Calculated properties

(100) Zr₂AuGe₂ surface in P4/mbm, slab thickness = 3.4 Å by HSE06 (remark: doubtful: it includes the strain energy of another functional's geometry) → γ_surf 1.52 J m⁻²
(110) ScIrCoGa surface in F4̄3m, slab thickness = 8.6 Å by r2SCAN (remark: doubtful: the cells may be in different spin or electronic states, so their differences needn't come from the stated change) → γ_surf 1.91 J m⁻²
(110) HfZrSi₂ surface in P4/mmm, slab thickness = 8.0 Å by r2SCAN → γ_surf 1.14 J m⁻²
(110) PdAg₂GaF₆ surface in P1̄, slab thickness = 6.5 Å by HSE12s (remark: doubtful: it includes the strain energy of another functional's geometry) → γ_surf 0.31 J m⁻²
Ca4BiTe2Br in I4/mmm, (100) surface, 15.7 Å film by r²SCAN+D3(BJ)-ATM+SOC (remark: doubtful: it includes the strain energy of another functional's geometry) → γ_surf 0.46 J m⁻²
BaAuZn2Si in I4mm, (100) surface, 8.8 Å film by PET-OMat-S (machine-learned potential) → γ_surf 0.63 J m⁻²
Rb2NaMnO4 in P21/m, (010) surface, 5.9 Å film by HSE06 → γ_surf 0.30 J m⁻²
(100) MgIrZn₂ surface in I4/mmm, slab thickness = 5.7 Å by r²SCAN+SOC (remark: doubtful: it includes the strain energy of another functional's geometry) → γ_surf 1.60 J m⁻²
(001) Mo₂VO₆ surface in P4₂/mnm, slab thickness = 8.3 Å by SevenNet-l3i5 (machine-learned potential) → γ_surf 1.59 J m⁻²
(001) Ir₄Al surface in I4/m, slab thickness = 9.6 Å by LDA (remark: doubtful: it includes the strain energy of another functional's geometry) → γ_surf 3.23 J m⁻²
(101) ZrTiPd surface in P4/mmm, slab thickness = 12.2 Å by rev-vdW-DF2 (remark: doubtful: it includes the strain energy of another functional's geometry) → γ_surf 2.11 J m⁻²
Ti6In2O in P-3m1, (10-10) surface, 20.3 Å film by PBEsol → γ_surf 1.79 J m⁻²
(110) Ta₃V₂C₅ surface in I4/mmm, slab thickness = 6.5 Å by PBEsol → γ_surf 1.69 J m⁻²
(010) ScSbTe₃ surface in Pnma, slab thickness = 8.4 Å by WC (remark: doubtful: it includes the strain energy of another functional's geometry) → γ_surf 0.40 J m⁻²
Y5Sn3 in I4/mcm, (100) surface, 11.9 Å film by optPBE-vdW (remark: doubtful: it includes the strain energy of another functional's geometry) → γ_surf 1.16 J m⁻²
(100) SrPdCuAsSb surface in P4/nmm, slab thickness = 9.0 Å by HSE06 (remark: doubtful: it includes the strain energy of another functional's geometry) → γ_surf 0.65 J m⁻²